Calculated properties

[r2SCAN+rVV10 with HSE06 band edges] ZnTe(111)B on Mg2Ge(111), lattice match 3: valence band offset Ev(ZnTe) − Ev(Mg2Ge) = -1.16 eV, conduction band offset Ec(ZnTe) − Ec(Mg2Ge) = 0.456 eV
[r2SCAN+rVV10 with HSE06 band edges] MgO(100) on BaZnO2(10-12), lattice match 2: valence band offset Ev(MgO) − Ev(BaZnO2) = -0.371 eV, conduction band offset Ec(MgO) − Ec(BaZnO2) = 2.34 eV
[r2SCAN meta-GGA] ZrNi2RuBe2(221) surface (Cmmm, No. 65), non-spin-polarized: work function = 4.34 eV
[r2SCAN+rVV10 with HSE06 band edges] SrTiO3(110) on Ba2MgWO6(110), lattice match 2: valence band offset Ev(SrTiO3) − Ev(Ba2MgWO6) = 0.495 eV, conduction band offset Ec(SrTiO3) − Ec(Ba2MgWO6) = -0.458 eV
[r2SCAN+rVV10] P-6m2 WC(10-11) on P63mc ZnS(10-10) [4H polytype]: shortest nearest-neighbor distance across the interface = 2.37 Å, interface dipole potential step ΔV = -0.627 eV
[r2SCAN+rVV10] MgF2(110) on a CsH(100) substrate, lattice match 2: work of separation W_sep = 0.542 J/m², shortest nearest-neighbor distance across the interface = 1.86 Å, interface dipole potential step ΔV = 2.89 eV
[r2SCAN+rVV10 with HSE06 band edges] NaF(100) with a Zr2Si(001) overlayer (remark: this method failed a lab check: a barrier's change between two metals on one substrate): electron Schottky barrier = 1.60 eV, hole Schottky barrier = 7.24 eV
[r2SCAN+rVV10] Al2O3(11−20) (corundum type) with a Nb(110) overlayer (remark: this method failed a lab check: a work of adhesion's change between two substrates): work of separation W_sep = 2.25 J/m², work of adhesion Wad (at most 2γ_metal) = 2.25 J/m², θc = 95.2 deg
[r2SCAN+rVV10 with HSE06 band edges] MgO(100) on KErS2(0001), lattice match 2 (remark: 4f levels left out): valence band offset Ev(MgO) − Ev(KErS2) = -3.80 eV, conduction band offset Ec(MgO) − Ec(KErS2) = -0.308 eV
[r2SCAN+rVV10] CaF2(111) on a WS2(0001) substrate: work of separation W_sep = 0.248 J/m², shortest nearest-neighbor distance across the interface = 2.98 Å, interface dipole potential step ΔV = 0.132 eV
[r2SCAN+rVV10] RuO2(100) on a TiO2(100) [P42/mnm] substrate, lattice match 3: shortest nearest-neighbor distance across the interface = 1.98 Å, interface dipole potential step ΔV = -0.657 eV
[HSE06 + SOC] GaAs0.0625Sb0.9375/AlAs heterojunction grown on In0.96Ga0.04P(001): conduction band offset Ec(AlAs) − Ec(GaAs0.0625Sb0.9375) = -0.283 eV, valence band offset Ev(GaAs0.0625Sb0.9375) − Ev(AlAs) = 1.28 eV, theoretical Eg(GaAs0.0625Sb0.9375) = 0.670 eV, theoretical Eg(AlAs) = 1.67 eV
[r2SCAN meta-GGA] Be/SiGe(001) Schottky junction: interface energy = 1.61 J/m²
[r2SCAN+rVV10 with HSE06 band edges] Na2Te(111) on SrCaSi(100): valence band offset Ev(Na2Te) − Ev(SrCaSi) = -2.07 eV, conduction band offset Ec(Na2Te) − Ec(SrCaSi) = -0.195 eV
[r2SCAN meta-GGA] Zr2N (P-3m1, No. 164): ρ = 6.65 g/cc, cohesive energy per atom = 6.73 eV atom⁻¹, N(EF) = 0.634 per eV per atom
[r2SCAN+rVV10] Th(111) on an AlN(0001)A substrate: shortest nearest-neighbor distance across the interface = 2.37 Å, interface dipole potential step ΔV = 0.804 eV
[r2SCAN+rVV10 with HSE06 band edges] Ca-terminated orthorhombic perovskite-type CaSnO3(010) with a Pd(001) overlayer: electron Schottky barrier = 1.18 eV
[r2SCAN+rVV10] KF(100) on a Zn3Mo2O9(001) substrate: work of separation W_sep = 0.895 J/m², shortest nearest-neighbor distance across the interface = 2.02 Å, interface dipole potential step ΔV = -1.99 eV
[r2SCAN+rVV10] V(110) on Ti-ended Ti2AlC(0001) (211 MAX structure): metal–substrate distance = 2.39 Å
[r2SCAN+rVV10 with HSE06 band edges] KCl(100) with an InTe(100) overlayer (remark: this method failed a lab check: a barrier's change between two metals on one substrate): electron Schottky barrier = 2.95 eV, hole Schottky barrier = 3.64 eV
[r2SCAN meta-GGA] Pd3Ta on amorphous Al2O3 (remark: a learned potential made the glass): work function of the separated electrode = 4.47 eV, unrelaxed interfacial separation energy per unit area = 1.33 J/m²
[r2SCAN+rVV10 with HSE06 band edges] Fm-3m KCl(110) on Pnma SnSe(100), fit 2: valence band offset Ev(KCl) − Ev(SnSe) = -2.94 eV, conduction band offset Ec(KCl) − Ec(SnSe) = 2.67 eV
[r2SCAN meta-GGA] Pt/Ga2AsSb(110) Schottky junction: interface energy = -1.34 J/m²
[a dielectric-dependent hybrid + SOC] NaTa0.25Sb0.75O3/PbSnO3 heterojunction grown on GdScO3(001) (remark: this method failed a lab check: barrier for electrons): conduction band offset Ec(PbSnO3) − Ec(NaTa0.25Sb0.75O3) = 0.425 eV
[r2SCAN+rVV10] KF(100) on a SrSiO3(100) substrate, lattice match 2: work of separation W_sep = 0.623 J/m², shortest nearest-neighbor distance across the interface = 2.43 Å, interface dipole potential step ΔV = -0.755 eV
[r2SCAN+rVV10 with HSE06 band edges] I41/a CaWO4(001) on Pnma Sb2S3(100): valence band offset Ev(CaWO4) − Ev(Sb2S3) = -2.68 eV, conduction band offset Ec(CaWO4) − Ec(Sb2S3) = 1.11 eV
[r2SCAN+rVV10] lithium niobate-type LiTaO3(11−20) with a Ni(111) overlayer: metal–substrate distance = 1.45 Å
[r2SCAN meta-GGA] Ti6Sn2O (P-3m1, No. 164): B0 = 132 GPa
[r2SCAN+rVV10] NaCl(100) on a RbTbS2(10-11) substrate: work of separation W_sep = 0.245 J/m², shortest nearest-neighbor distance across the interface = 2.76 Å, interface dipole potential step ΔV = 0.525 eV
[r2SCAN meta-GGA] Hf2Si (dihafnium silicide) (P6222, No. 180): theoretical Eg = 0.00 eV
[r2SCAN meta-GGA] BiMg9In15Sn7N32(110) surface (Cm, No. 8): surface energy σ = 1.56 J/m²
[r2SCAN+rVV10] Ti(0001) on an Al5C3N(0001) substrate (remark: this method failed a lab check: work of separation): work of separation W_sep = 2.40 J/m²